Calculated properties

Tris(methylcyclopentadienyl)yttrium adsorbed on a full inhibitor layer of (dimethylamino)trimethylsilane (bound by SiMe3(NMe2) + H* → SiC3H9* + C2H7N; 2.8 per nm²) on amorphous SiO2 with 4.1 OH per 100 Å² of surface (A = 1.45 nm² per cell) was studied in rev-vdW-DF2//r2SCAN+rVV10 (remark: not checked against measurements; one patch of a glass that a learned potential made; the slab has a lower form), where its non-dissociative adsorption energy (negative if bound) equals -0.69 eV.

Within r2SCAN+rVV10, methoxo(methyl)bis(methylcyclopentadienyl)hafnium adsorbed on 4H-SiC(0001) with 1 ML of H (one atop each surface Si) (A = 0.98 nm² per cell) (remark: not checked against measurements; on the hexagonally stacked one of this polytype's two terraces) is found to have a non-dissociative adsorption energy (negative if bound) of -0.60 eV.